* clean (001) surface of C54-phase TiSi2 compared with an amorphous SiO2 surface bearing 4.1 OH/nm², initial uptake of tricarbonyl(trimethylenemethane)ruthenium after the inhibitor pyridine (100 Pa; a full layer wherever it stays), precursor partial pressure 10 Pa: transition-state theory on optB88-vdW//r2SCAN+rVV10 (no better than guessing on published processes) (remark: r2SCAN+rVV10 missed its lab check on sticking probabilities; first steps on ideal surfaces, not a film's selectivity; one patch of a glass that a learned potential made; the limits are for a further step that takes 1 s or no time; the reference surface relaxed to a lower form; the slab has a lower form; this approach missed its lab check on selectivity; uptake on TiSi2(001) is rough) lower bound of log10 of the TiSi2(001)-to-SiO2 uptake-rate ratio at 250 °C -19.1, lower bound of log10 of the TiSi2(001)-to-SiO2 uptake-rate ratio at 350 °C -16.1, upper limit of lg(R_TiSi2(001)/R_SiO2) at T = 250 °C -16.9, upper limit of lg(R_TiSi2(001)/R_SiO2) at T = 350 °C -12.2